(101)-oriented alpha-cristobalite SiO<sub>2</sub> with a silanol number of 4.9 OH/nm2 (all single silanols), reaction O-As(NMe2)2* + H2O → O-As(NMe2)(OH)* + HNMe2 (co-reactant's ligand exchange; following O-H* + As(NMe2)3 → O-As(NMe2)2* + HNMe2; the grafted As is bonded to one O of the surface), periodic cell with a 1.63 nm² cross section by r²SCAN+rVV10 → energy of the slab's highest occupied state with respect to vacuum prior to reaction -5.48 eV, slab ε<sub>LUMO</sub> referenced to the vacuum level (before reaction) -1.14 eV, outward dipole change Δμ per cell (TS − initial surface) 0.07 e Å